Calculated properties

Mn6PdRh5 [Cmmm, orthorhombic], (010) surface, 12.7-Å-thick slab by DFT-PBEsol → net magnetic moment μ 2.10 μB per atom
Cu2Sr2Zn [C2/m, monoclinic], Li at the Cu position (LiCu), substitution level 1/14 by DFT (r2SCAN) → cell length a 7.426 Å, b-axis lattice constant 9.580 Å, unit-cell parameter c 4.294 Å, average bond length at the dopant site (3 nearest neighbors) 2.599 Å, ΔV/V (per-atom volumes) 1.072 %
ordered Mg0.5Cd0.25Zn0.25Te [I-42m, tetragonal] by hybrid DFT (HSE06) → calculated largest gap near EF 2.432 eV, calculated E_gap (HOMO-LUMO) 2.432 eV
Ca2MgO3 [P-3m1, trigonal], (11-20) surface, 9.7-Å-thick slab by DFT (r2SCAN) → ionization energy 4.01 eV